DFT results

* Cu [Fm-3m], cleavage along a (111) plane doped with Ag at Cu sites, 18.09 Ag per nm² or 1 per primitive cell of the plane, neutral cell, cut between atomic planes 2.06 Å apart: r2SCAN+rVV10 on r2SCAN geometries (remark: the same calculation in r2SCAN missed its lab check) change in relaxed cleavage energy per silver atom (energy of segregation from the crystal to the cleaved surface, negative means embrittlement) -0.35 eV, relative change in relaxed work of separation with respect to the pure crystal -26.9 %